Within rVV10, neutral v_W (next to 3 S and 3 Te) in ordered W₀.₅Mo₀.₅S₁.₂₅Te₀.₇₅ (P3m1) (48-site supercell) is found to have a calculated gap between filled and empty levels of 0.000 eV.